When Si4Sn3Ge (Pm-3m) is calculated with PET-OMAD-S (machine-learned potential) (remark: doubtful: the cell and its end members may not have kept one structure), the SiSn–SiGe mixing energy (Fm3̄m endmembers as reference) is 37.59 meV/atom.
When Si₄SnGe₃ (Pm3̄m) is calculated with DFT (r2SCAN) (remark: doubtful: the cell and its end members may not have kept one structure), the SiSn–SiGe mixing energy (Fm3̄m endmembers as reference) is 46.28 meV/atom.